r2SCAN+rVV10 gives OsSiS in Pmn21 a density of 9.12 g/cm³, an energy above competing phases of 82 meV/atom and a cohesive energy of 5.92 eV/atom. r2SCAN+rVV10 predicts that Sb4Te2Se in R-3m has a density of 6.28 g/cm³, an energy above competing phases of 4 meV/atom, a cohesive energy of 2.83 eV/atom and a states at Fermi level of 0.04 per eV per atom. r²SCAN gives barium carbide (Ba2C3) in Pnnm a density of 4.41 g/cm³, an energy above competing phases of -45 meV/atom and a cohesive energy of 5.53 eV/atom. r²SCAN predicts that Au3AsS3 in R3c has a density of 8.14 g/cm³, an energy above competing phases of 25 meV/atom and a cohesive energy of 3.26 eV/atom. r²SCAN predicts that magnesium molybdenum oxide (MgMo2O7) in Pa-3 has a density of 3.06 g/cm³, an energy above competing phases of 18 meV/atom and a cohesive energy of 5.57 eV/atom. vdW-DF-cx gives MgTiN2 in I41/amd a density of 4.31 g/cm³, an energy above competing phases of 40 meV/atom and a states at Fermi level of 0.02 per eV per atom. r²SCAN gives Gd2Fe2I in P63/mmc a density of 7.46 g/cm³, an energy above competing phases of 13 meV/atom, a cohesive energy of 4.17 eV/atom and a states at Fermi level of 0.67 per eV per atom. r²SCAN predicts that B2 CoBe has a density of 6.62 g/cm³, an energy above competing phases of 4 meV/atom, a cohesive energy of 4.44 eV/atom and a states at Fermi level of 0.85 per eV per atom. In experiments on CoBe (Pm-3m), the density is 6.307 g/cm³ (X-ray density). r²SCAN gives lanthanum hafnium nitride (LaHf2N3) in P-3m1 a density of 11.10 g/cm³, an energy above competing phases of -22 meV/atom, a cohesive energy of 7.02 eV/atom and a states at Fermi level of 0.23 per eV per atom. r²SCAN predicts that In3SbO6 in R-3 has a density of 6.10 g/cm³, an energy above competing phases of 43 meV/atom and a cohesive energy of 4.37 eV/atom. r²SCAN gives MgTi2CON in P4/nmm a density of 4.62 g/cm³, a cohesive energy of 6.34 eV/atom and a states at Fermi level of 0.154 per eV per atom. r²SCAN gives Mn7Ni17Sn8 intermetallic in Fm-3m a density of 8.95 g/cm³, an energy above competing phases of 34 meV/atom, a cohesive energy of 4.21 eV/atom and a states at Fermi level of 0.63 per eV per atom.